DFT results

When Ga4N3P [P3m1, trigonal] is calculated with r2SCAN meta-GGA, the lowest optical phonon frequency at Γ (imaginary shown as negative) is 76.56 cm^-1.
We ran r2SCAN meta-GGA on MnCo2In [Fm-3m, cubic] (remark: doubtful: the cells may be in different spin or electronic states, so their differences needn't come from the stated change) and found that its lowest optical phonon frequency at Γ (imaginary shown as negative) is 174.6 cm^-1.
When LiMoOsAl [F-43m, cubic] is calculated with PET-OMat-S (machine-learned potential), the lowest optical phonon frequency at Γ (imaginary shown as negative) is 178.7 cm^-1.
When NbV2Al3 [C2/m, monoclinic] is calculated with PET-OMAD-S (machine-learned potential), the lowest optical phonon frequency at Γ (imaginary shown as negative) is 171.6 cm^-1.
When HfZrSnS6 [Cm] (-1% biaxial strain in the (001) plane) is calculated with PET-MAD-S 1.6+D3(BJ) (machine-learned potential), the lowest optical phonon frequency at Γ (imaginary shown as negative) is 44.78 cm^-1.
We ran PET-OMAD-S (machine-learned potential) on Zr6C5 [C2/m, monoclinic] and found that its lowest optical phonon frequency at Γ (imaginary shown as negative) is 181.7 cm^-1.
We ran r2SCAN meta-GGA on ordered Sn0.5Ge0.5As [I-42d, tetragonal] (remark: doubtful: it relaxed to a cell whose proportions differ from the given one's by over 8%) and found that its lowest optical phonon frequency at Γ (imaginary shown as negative) is 51.09 cm^-1.
We ran r2SCAN meta-GGA on SrYCd4 [I-4m2] (on the lattice of SrYGa4) and found that its lowest optical phonon frequency at Γ (imaginary shown as negative) is -50.99 cm^-1.
We ran HSE06 hybrid DFT on KIn4 [I4/mmm, tetragonal] and found that its lowest optical phonon frequency at Γ (imaginary shown as negative) is 39.20 cm^-1.
We ran SevenNet-l3i5+D3(BJ) (machine-learned potential) on CaIn2O4 [Cmcm, orthorhombic] and found that its lowest optical phonon frequency at Γ (imaginary shown as negative) is 51.55 cm^-1.
When Mg3NCl2I [Pm, monoclinic] is calculated with DFT (PBEsol), the lowest optical phonon frequency at Γ (imaginary shown as negative) is 53.60 cm^-1.
We ran DFT (PBEsol) on BaSe2 [I4/mmm] and found that its lowest optical phonon frequency at Γ (imaginary shown as negative) is 49.37 cm^-1.